Formula	Case	Functional	Remark	E_bind of F (isolated-atom reference, positive = stable against loss of the atom), same charge 0 with and without the atom [eV]	E_bind(F) (relative to the isolated atom, ε_F at the VBM of Si0.75Ge0.25, positive if exothermic) [eV]	Binding energy relative to an isolated F atom with the Fermi level at midgap of Si0.75Ge0.25 (positive = bound) [eV]	Binding energy relative to an isolated F atom with the Fermi level at the conduction band minimum of Si0.75Ge0.25 (positive = bound) [eV]
SiO2 on strained Si0.75Ge0.25(001), lattice-matched in-plane to Si	Si dangling bond (backed by two Si and one Ge, a centre of the Pb family) with added F near the interface, depth in Si0.75Ge0.25 = 0.9 Å, relative to interface 1	HSE06 hybrid DFT	one site in one model; the site was built around H, so may be tight; a lower structure may be missing; not checked against measurements	5.62	5.62	5.62	5.27